Simulation summary

hydroxylated monoclinic ZrO2(-111) surface (4.5 bridging OH/nm²), surface Zr atom (bonded to 6 O, and to O of the adsorbate; 1.2 Å below the adsorbate-free surface's top heavy atom) beside intact adsorbed Hf(MeCp)2Me(OMe), coverage 0.75 per nm² by PBEsol ΔSCF on r2SCAN+rVV10 geometries (remark: its lab check passed, but had no case like this; less sure for a transition metal in a compound) => Zr 3d5/2 BE shift from the substrate signal 0.31 eV